DFT results

CoPtGeSi (100) surface in Pmn21, d_slab = 3.5 Å
functional: r²SCAN
mean distance to the nearest neighbour: 2.310 Å
distance between the film's outermost nuclei: 2.869 Å
shortest distance between two atoms: 2.257 Å

Co2ZrSi2 (100) surface in I4/mmm, d_slab = 5.6 Å
functional: PBEsol
mean distance to the nearest neighbour: 2.316 Å
distance between the film's outermost nuclei: 3.973 Å
shortest distance between two atoms: 2.163 Å

CuPt-type In0.5Ga0.5As (11-20) surface, d_slab = 8.4 Å
functional: PBE
mean distance to the nearest neighbour: 2.522 Å
distance between the film's outermost nuclei: 7.152 Å
shortest distance between two atoms: 2.465 Å

ZnTiSb2 in R3m, sheet, 4-layer-thick film
functional: PBE+D3(BJ)
mean distance to the nearest neighbour: 2.651 Å
height between the outermost atoms: 23.57 Å
mean spacing of the layers: 6.598 Å